1. Zr₅ZnAs₃ (#193): r2SCAN magnitude of C_Q(As) 13.8 MHz, highest-frequency As NQR line 7.30 MHz
2. SrNiHf₂N₄ (#63): r2SCAN magnitude of C_Q(Ni) 17.5 MHz, highest-frequency Ni NQR line 8.75 MHz, EFG tensor eigenvalue V_zz for Hf 6.06 ×10²¹ V/m², η of the EFG at Hf 0.43, magnitude of C_Q(Hf) 494 MHz, highest-frequency Hf NQR line 104 MHz
3. RbK₂AgF₄ (#63): r2SCAN magnitude of C_Q(K) 2.43 MHz, highest-frequency K NQR line 1.22 MHz, EFG tensor eigenvalue V_zz for Ag -3.88 ×10²¹ V/m², η of the EFG at Ag 0.53
4. BaCaCuGe₂Si (#69): r2SCAN magnitude of C_Q(Ca) 0.371 MHz, highest-frequency Ca NQR line 0.079 MHz, EFG tensor eigenvalue V_zz for Cu 4.67 ×10²¹ V/m², η of the EFG at Cu 0.10, magnitude of C_Q(Cu) 24.8 MHz, highest-frequency Cu NQR line 12.4 MHz
5. double perovskite Ba₂YbTaO₆: r2SCAN magnitude of C_Q(Ta) 49.1 MHz, highest-frequency Ta NQR line 10.5 MHz, EFG tensor eigenvalue V_zz for O -0.38 ×10²¹ V/m², η of the EFG at O 0.76, magnitude of C_Q(O) 0.235 MHz, highest-frequency O NQR line 0.065 MHz
6. C₇H₈ClNO (#14): r²SCAN+rVV10 magnitude of C_Q(N) 0.905 MHz, highest-frequency N NQR line 0.871 MHz, EFG tensor eigenvalue V_zz for Cl 2.91 ×10²¹ V/m², η of the EFG at Cl 0.07, magnitude of C_Q(Cl) 5.74 MHz, highest-frequency Cl NQR line 2.87 MHz
7. ScV₂ (#139): r2SCAN magnitude of C_Q(V) 4.17 MHz, highest-frequency V NQR line 0.893 MHz
8. CsRbCaBr₄ (#107): r²SCAN+rVV10 magnitude of C_Q(Rb) 4.35 MHz, highest-frequency Rb NQR line 2.18 MHz, EFG tensor eigenvalue V_zz for Ca -0.43 ×10²¹ V/m², η of the EFG at Ca 0.00, magnitude of C_Q(Ca) 0.421 MHz, highest-frequency Ca NQR line 0.090 MHz
9. SrCaHfTiO6 (F-43m): r2SCAN magnitude of C_Q(O) 0.513 MHz, highest-frequency O NQR line 0.154 MHz
10. Zr₂Mo (#12): r2SCAN magnitude of C_Q(Mo) 2.61 MHz, highest-frequency Mo NQR line 0.783 MHz
11. Sr2YbTaO6 (P21/c): r2SCAN magnitude of C_Q(Ta) 217 MHz, highest-frequency Ta NQR line 44.1 MHz
12. LaTiTaIr2 (I-4m2): r2SCAN magnitude of C_Q(Ti) 27.3 MHz, highest-frequency Ti NQR line 5.84 MHz, EFG tensor eigenvalue V_zz for Ta 20.3 ×10²¹ V/m², η of the EFG at Ta 0.00, magnitude of C_Q(Ta) 1556 MHz, highest-frequency Ta NQR line 334 MHz